Simulation summary

r²SCAN on r²SCAN+rVV10 geometries run on porous low-k organosilicate glass (SiCOH) with two methyl groups per three Si atoms (simulated as Si27C18O45H54), one NO molecule (remark: not checked against measurements; the glass is a bond-switching model; the search can miss sites where the gas takes an electron or reacts; in some cells the top is approximate, as no saddle converged, or a lower path may be missing) finished: gas permeation barrier, taken as the maximum insertion energy along the easiest path through the glass with respect to the free gas (median of 5 supercells) = -0.04 eV, median diffusion barrier over 5 cells (highest point on the lowest-barrier path through the glass, relative to the lowest-energy site) = 0.06 eV